Simulation summary

Crystal	Symmetry	Case	Functional	Remark	Average outward displacement of the defect's nearest neighbors [Å]	Largest displacement of a host atom [Å]
TiPt4Pd3Si8	No. 6	V_{Si} (q = 0) center (site 7 of 8), 32 atoms per supercell	r²SCAN	-	-0.005	0.102
Ru3Co	No. 187	Co_{Ru} (q = 0) center (next to 3 Co and 9 Ru), 36 atoms per supercell	r²SCAN	-	-0.014	0.050
Zr2RuPd	P4/mmm	neutral Ru-on-Zr antisite, 32-atom cell	r²SCAN	-	-0.034	0.348
V5Se2S2	No. 12	S_{Se} (q = 0) center, 27 atoms per supercell	r²SCAN	-	-0.038	0.087
HfSb2 (hafnium diantimonide)	No. 129	V_{Sb} (q = 0) center (5-fold site), 24 atoms per supercell	r²SCAN	-	0.156	0.210
HfAuAl	P63/mmc	neutral Al vacancy, 36-atom cell	r²SCAN	doubtful: the cell's symmetry or starting geometry may have kept it from a lower structure	-0.014	0.312
Au13Cu3	No. 38	V_{Au} (q = 0) center (site 6 of 7), 32 atoms per supercell	r²SCAN	-	-0.059	0.149
RuIrO4	No. 109	V_{Ru} (q = 0) center, 24 atoms per supercell	r²SCAN	-	0.153	0.253
YNiZn11	No. 2	V_{Zn} (q = 0) center (next to 10 Zn), 26 atoms per supercell	r²SCAN	-	-0.070	0.161
TiNi3Si4	Pm	neutral Si vacancy (site 2 of 4), 32-atom cell	r²SCAN	-	-0.062	0.463
GaBAs2	No. 156	B_{As} (q = 0) center (site 2 of 6), 48 atoms per supercell	r²SCAN	-	-0.330	0.445
Ga7AlN6P2	No. 156	V_{P} (q = 0) center (next to 4 Ga), 48 atoms per supercell	r²SCAN	-	-0.318	0.377